First-principles data

Within PBEsol on HSE06 geometries, interstitial Fe in diamond cubic Si [Fd-3m] (charge +1, spin 3/2, about C3v symmetry, nucleus: Si with 4 Si at 2.36 to 2.42 Å and 1 Fe at 2.70 Å, 2.7 Å from the atom with the most spin, mean of 3 alike) (remark: the isotropic part lacks core polarization) is found to have an isotropic ²⁹Si hyperfine coupling a of -3.82 MHz and an axial ²⁹Si hyperfine coupling b (A∥ = a + 2b) of -0.87 MHz.